Computed values

H1 V2 in P42/nnm, #134, temperature: 800 / PET-MAD / mean CLTE, 300 K to 800 K (MD, universal potential) 8.7 ×10⁻⁶ K⁻¹ / axial CTE anisotropy α_max − α_min (300–800 K, universal MLIP MD) 3.2 ×10⁻⁶ K⁻¹